Simulation summary

formula  space group  method  rms displacement at 298 K (K, a) [Å]  rms displacement at 298 K (K, b) [Å]  rms displacement at 298 K (K, c) [Å]  rms displacement at 298 K (Zr, a) [Å]  rms displacement at 298 K (Zr, b) [Å]  rms displacement at 298 K (Zr, c) [Å]
K2ZrF6  C2/c  r²SCAN  0.128  0.127  0.126  0.082  0.094  0.079